{"compound": "β-NiZrH", "space_group": "No. 63", "system": "crystal structure from r2SCAN, cell edges a, c, b in order of increasing length", "method": "r2SCAN + Boltzmann transport with a constant mean free path", "remark": "this method missed its lab check; the bands' parts of the mean Hall coefficient nearly cancel, so unequal scattering could change even its sign; so anisotropic that a polycrystal's value can lie far from the mean", "initial slope dρ_H/dB of the ordinary Hall resistivity for B ∥ a at 295 K (negative if electron-like) [×10⁻¹⁰ m³/C]": -0.336, "initial slope dρ_H/dB of the ordinary Hall resistivity for B ∥ b at 295 K (negative if electron-like) [×10⁻¹⁰ m³/C]": 0.293, "low-field ordinary RH (295 K, H ∥ c) [×10⁻¹⁰ m³/C]": 1.94, "ordinary Hall coefficient R0 in the weak-field limit at 295 K, averaged over directions (negative for electron-like carriers) [×10⁻¹⁰ m³/C]": 0.632}
{"compound": "gas-phase dissociative ionization e⁻ + SnH3(OiPr) → SnH2(OiPr) + H⁺ + 2 e⁻", "method": "PBE0-D3(BJ)//ωB97X-D3(BJ)", "remark": "not checked against measurements", "thermochemical threshold Eth(0 K) [eV]": 16.62}
{"compound": "4H-SiC", "space_group": "P63mc", "system": "Al on Si's site, 4H polytype, charge 0, spin 1/2, on the hexagonal site of Si, about C1 symmetry, nucleus: Si with 4 C at 1.85 to 1.90 Å, 1.85 Å from the atom with the most spin, mean of 2 alike", "method": "DD-PBE0 on HSE06 geometries", "remark": "the cell is far too small for this state; sensitive to the k-mesh; the isotropic part lacks core polarization", "isotropic HFCC of ²⁹Si [MHz]": 9.16, "²⁹Si dipolar hyperfine coupling T (A∥ = a_iso + 2T) [MHz]": -0.30}
{"compound": "initially bare AlN(10-10), after adsorbing 3.2 HBr per nm²", "system": "removal of one surface atom as AlBr3(g), 0.93 nm² cell", "method": "RPBE//r2SCAN+rVV10", "remark": "not checked against measurements; an upper bound", "energy of removal at the most favourable site found, using surface ligands where any are needed [eV]": 5.72}
{"compound": "amorphous In-Ga-Zn oxide (In:Ga:Zn = 1:3:6)", "system": "O vacancy holding one H (charge 0; as H on metal; the missing O was bonded to 2 In, 1 Ga and 1 Zn; nearest metals In at 1.9 Å, Zn at 2.0 Å, Ga at 2.6 Å, In at 2.6 Å and Zn at 3.0 Å)", "method": "HSE06 on r2SCAN geometries", "remark": "not checked against measurements; a learned potential made the glass; this form is never the stable one in HSE06", "root-mean-square width of the entire electron spin resonance spectrum arising from indium, gallium and hydrogen hyperfine interactions [mT]": 109.0, "standard deviation σ of the entire In, Ga and H hyperfine pattern in ESR after removing the nucleus with the largest contribution [mT]": 17.2, "spin participation number divided by the number of atoms in the cell (N ≈ 150)": 0.032}
{"compound": "amorphous InGaZnO4 of low density (5.24 g/cm³)", "system": "mean spectrum of 8 random O atoms, defect-free, quenched sample 2, 1 eV broadening, energy scale calibrated to ZnO's measured peak", "method": "r2SCAN with half a core hole", "remark": "not checked against measurements; a learned potential made the glass", "O K-edge XAS cross section at the maximum of the sole peak [Mb]": 1.08}
{"compound": "a Si dangling bond (backed by three O) near the interface of SiO2 on Si0.75Ge0.25(001) strained to Si", "system": "3.6 Å into the amorphous SiO2 from interface 2, total charge +1, reaction: Si-H + H on an anion → bare Si + H2", "method": "HSE06 + transition-state theory with a kT/h prefactor", "remark": "one path at one site in one model; this method missed its lab check", "log10 of the ZPE-corrected forward rate constant in s⁻¹ at 125 °C": 5.3, "log10 of the ZPE-corrected forward rate constant in s⁻¹ at 400 °C": 8.6, "zero-point-corrected log10 of the reverse reaction rate in s⁻¹ at 125 °C": 8.5, "zero-point-corrected log10 of the reverse reaction rate in s⁻¹ at 400 °C": 10.5}
{"compound": "Al(C2H5)3Cl* + TiCl3* -> Al(C2H5)2Cl* + Ti(C2H5)Cl3* on γ-TiAl(110) with Al termination", "method": "harmonic transition-state theory on r2SCAN+rVV10//rev-vdW-DF2", "remark": "the same calculation in rev-vdW-DF2 missed its lab check on barriers; the energy of spin polarization is rev-vdW-DF2's; the barrier may be too low, as DFT didn't follow the whole path; the slab's lower magnetic state isn't used", "log₁₀(k1/s⁻¹), forward step, per site with θ = 1 for each adsorbed reactant, T = 200 °C": 8.9, "log₁₀(k1/s⁻¹), forward step, per site with θ = 1 for each adsorbed reactant, T = 300 °C": 9.6, "log₁₀(k1/s⁻¹), forward step, per site with θ = 1 for each adsorbed reactant, T = 400 °C": 10.1}
{"compound": "single-silanol-terminated (101) surface of α-cristobalite SiO2 with a hydroxyl density of 4.9 nm⁻²", "system": "etch step (*O)3TiF + H2O(g) → (*O)2TiF(OH)···*OH (H2O adding across the Ti-O back bond; Ti in place of the reacting Si atom), simulation cell of 1.63 nm²", "method": "r2SCAN+rVV10", "remark": "this method missed its lab check on barriers", "activation energy from the adsorbed state [eV]": 0.70, "transition state energy ETS referenced to the free reactants [eV]": -0.04, "Ea,rev [eV]": 0.19}
{"compound": "heterostructure of monolayer SnSe2 on polar monolayer CuInP2Se6", "system": "√3×√3 on 1×1, 30° twist, polar layer lattice-matched by strain, its polarization P directed toward SnSe2, contact at its Cu-side surface", "method": "r2SCAN+rVV10", "remark": "not checked against measurements", "VBO (SnSe2 − polar layer) [eV]": -0.404, "valence band edge Ev of SnSe2 referenced to the vacuum level beneath the polar layer [eV]": -6.578, "CB offset of SnSe2 measured from the polar layer's CB edge [eV]": -0.333, "EC of SnSe2 relative to E_vac on the polar-layer side of the stack [eV]": -5.426}
{"compound": "gas-phase EI fragmentation ZrHCl2 + e⁻ → [ZrHCl]⁺ + Cl + 2e⁻", "method": "CCSD(T)//ωB97X-D3(BJ)", "remark": "not checked against measurements", "thermochemical threshold Eth(0 K) [eV]": 12.41}
{"compound": "amorphous TiO2 with 4.1 OH per nm²", "system": "reaction O-[C3H9Si]* + Ti(NMe2)4 → O-Ti(NMe2)3* + [C3H9Si]NMe2 (Ti(NMe2)4 = tetrakis(dimethylamido)titanium) at a full inhibitor layer of (dimethylamino)trimethylsilane (bound by SiMe3(NMe2) + H* → SiC3H9* + C2H7N; 3.4 per nm²), less one molecule per cell,, 1.46 nm² cell, gas at 10 Pa", "method": "transition-state theory on r2SCAN+rVV10", "remark": "not checked against measurements; one patch of a glass that a learned potential made; with estimated vibrations", "log10 of the site-normalised net rate (s⁻¹) at 150 °C, parallel reactions not considered": -20.1, "log10 of the site-normalised net rate (s⁻¹) at 250 °C, parallel reactions not considered": -17.1, "log10 of the site-normalised net rate (s⁻¹) at 350 °C, parallel reactions not considered": -15.0}
{"compound": "gas-phase ion-pair formation e⁻ + CH2=NH → H2CN⁺ (rearranged) + H⁻ + e⁻", "system": "parent molecule: methanimine", "method": "B2GP-PLYP-D3(BJ)//ωB97X-D3(BJ)", "remark": "not checked against measurements", "thermochemical threshold Eth(0 K) [eV]": 10.47}
{"compound": "Ta(CH2)(CH3)(ads) → Ta(CH3)(ads) + CH2(ads) on TaSi2(10-12) with Si termination", "method": "harmonic transition-state theory on optB88-vdW//rev-vdW-DF2", "remark": "the same calculation in rev-vdW-DF2 missed its lab check on barriers; the surface itself rearranges", "log10 of the reverse reaction rate per site in s⁻¹ at unit coverages and 300 °C": 4.7}
{"compound": "amorphous Al2O3 with 7.2 OH per 100 Å² of surface", "system": "Mo(CO)6 adsorbed on a full inhibitor layer of 1-octanethiol (bound by OctSH + OH* → C8H17S* + H2O; 4.5 per nm²), less one molecule per cell,, in-plane cell area 1.11 nm², pressure of the gas 10 Pa", "method": "transition-state theory on ωB97M-V//r2SCAN+rVV10", "remark": "not checked against measurements; one patch of a glass that a learned potential made; the slab has a lower form; with estimated vibrations", "log10 of the fractional coverage of physisorbed or chemisorbed intact molecules in equilibrium with the gas at 250 °C, not counting reactions": -8.8}
{"compound": "Si (silicon)", "system": "N_i-Bi_Si, charge +2, Cs symmetry, local vibrational mode: the highest of 3", "method": "DFT (r2SCAN)", "vibrational frequency in the harmonic approximation [cm⁻¹]": 882, "harmonic frequency calculated in the 64-atom host supercell with one k-point [cm⁻¹]": 886, "harmonic wavenumber after ¹⁴N → ¹⁵N isotopic substitution at the defect N atom [cm⁻¹]": 860, "harmonic wavenumber for ²⁸Si → ³⁰Si substitution at a site 1.71 Å from the N atom of the defect [cm⁻¹]": 878}
{"compound": "the gas-phase reaction GaCl2(OMe) → GaHCl2 + HCHO", "method": "PBE0-D3(BJ)", "remark": "not checked against measurements", "one-step enthalpic barrier at 298 K [kJ/mol]": 157.3, "molar entropy of activation for one step at 298 K and 1 bar [J/(mol K)]": -14}
{"compound": "perovskite YAlO3", "system": "stress-free, space group Pnma, pseudocubic axes a ≤ b ≤ c", "method": "r2SCAN+rVV10", "remark": "not checked against measurements; from finite fields, so perhaps 2-3% low", "a-axis high-frequency permittivity ε∞": 3.78, "high-frequency relative permittivity ε∞ in the b direction": 3.88, "c-axis electronic dielectric constant": 3.88}
{"compound": "Co2Si-type SnPd2", "system": "r²SCAN geometry, b < a < c setting", "method": "HSE06 + Boltzmann transport with a constant relaxation time", "remark": "the same calculation in r2SCAN missed its lab check on Hall coefficients for a constant mean free path; a component's sign depends on the scattering that is assumed", "initial slope dρ_H/dB of the ordinary Hall resistivity for B ∥ a at 295 K (negative if electron-like) [×10⁻¹⁰ m³/C]": 0.690, "initial slope dρ_H/dB of the ordinary Hall resistivity for B ∥ b at 295 K (negative if electron-like) [×10⁻¹⁰ m³/C]": -3.04, "low-field ordinary RH (295 K, H ∥ c) [×10⁻¹⁰ m³/C]": 1.88, "ordinary Hall coefficient R0 in the weak-field limit at 295 K, averaged over directions (negative for electron-like carriers) [×10⁻¹⁰ m³/C]": -0.156}
{"compound": "KTaO3 crystallized in a perovskite lattice", "system": "+3% biaxial strain in the (001) film plane, Amm2 symmetry, axes of the pseudocubic cell with a ≤ b", "method": "PBEsol on r2SCAN+rVV10 geometries", "remark": "this method missed its lab check", "a-axis high-frequency permittivity ε∞": 4.77, "high-frequency relative permittivity ε∞ in the b direction": 4.76, "c-axis electronic dielectric constant": 5.11}
{"compound": "ZrP2 (zirconium diphosphide)", "space_group": "No. 62", "system": "r²SCAN geometry, b < a < c setting", "method": "PBEsol + Boltzmann transport with a constant relaxation time", "remark": "the same calculation in r2SCAN missed its lab check on Hall coefficients for a constant mean free path; the mean Hall coefficient's sign depends on the scattering that is assumed; so anisotropic that a polycrystal's value can lie far from the mean", "initial slope dρ_H/dB of the ordinary Hall resistivity for B ∥ a at 295 K (negative if electron-like) [×10⁻¹⁰ m³/C]": 22.7, "initial slope dρ_H/dB of the ordinary Hall resistivity for B ∥ b at 295 K (negative if electron-like) [×10⁻¹⁰ m³/C]": -35.1, "low-field ordinary RH (295 K, H ∥ c) [×10⁻¹⁰ m³/C]": 0.328, "ordinary Hall coefficient R0 in the weak-field limit at 295 K, averaged over directions (negative for electron-like carriers) [×10⁻¹⁰ m³/C]": -4.00}
{"compound": "Cu (copper)", "space_group": "No. 225", "system": "crystal surface cut parallel to the (5 5 -1) plane, miscut from (110), without reconstruction", "method": "r2SCAN+rVV10 on rescaled PBEsol geometries", "remark": "not checked against measurements", "surface energy [J/m^2]": 2.1}
{"compound": "(0001) surface of wurtzite CoO bearing 5.7 bridging OH groups per square nanometre, representing cobalt native oxide", "system": "tricarbonyl(trimethylenemethane)ruthenium adsorbed, A = 1.40 nm² per cell", "method": "r2SCAN+rVV10", "adsorption-induced change in cell dipole moment, positive with the positive end outward [e Å]": 0.02, "ΔE_ZPE of adsorption [eV]": 0.01, "entropy change upon adsorption within the harmonic approximation, T = 250 °C, p = 1 bar [J/(mol K)]": -175}
{"compound": "reaction Mo((CH3)3CNH)(NH3)* → Mo((CH3)3CN)(NH3)* + H* on Mo/N-terminated β-Mo2N(001)", "method": "harmonic transition-state theory on optB88-vdW//rev-vdW-DF2", "remark": "the same calculation in rev-vdW-DF2 missed its lab check on barriers; the program warned about an electronic state; the barrier may be too low, as DFT didn't follow the whole path", "decadic logarithm of the forward rate coefficient in s⁻¹ at 200 °C": 3.0, "decadic logarithm of the forward rate coefficient in s⁻¹ at 300 °C": 4.8, "decadic logarithm of the forward rate coefficient in s⁻¹ at 400 °C": 6.1, "log10 of the reverse reaction rate per site in s⁻¹ at unit coverages and 300 °C": 1.8}